crystal; system; functional; H–O separation at the saddle point for the bond that forms [Å]; transition-state distance of the cleaved H-H bond [Å]; O-Ti interatomic distance at the TS geometry (shorter of two bonds broken in the reaction) [Å]; oxygen–titanium distance in the transition state for the longer of the two such bonds broken in the reaction [Å]; lower bound on the saddle-point imaginary frequency [1/cm]; ZPE(TS) − ZPE(separated reactants) [eV]
clean TiN(100) surface; "reaction C2F3O2* + H2 → CF3COOH + H* at a full inhibitor layer of CF3COOH (bound by CF3COOH → C2O2F3* + ½ H2; 5.6 per nm²), slab cell with a surface area of 1.78 nm²"; r2SCAN+rVV10; 0.99; 1.71; 2.13; 3.68; 256; 0.18